Simulation summary

crystal; symmetry; case; method; result
triclinic V4O7; #2; u: V 3; r²SCAN+U with 3 eV on V; "OER overpotential 1.28 V; ΔG(OH* → O*) 0.67 eV; ΔG_OH* 0.77 eV"
(041)-oriented orthorhombic YMoB4 surface; #55; -; the study of adsorption in HSE06 (starting from r²SCAN's structures); "HSE06-calculated oxygen adsorption energy ΔE_O -1.76 eV; HSE06-calculated sulfur adsorption energy ΔE_S -2.51 eV; HSE06 adsorption energy difference ΔE_O* − ΔE_S* 0.757 eV"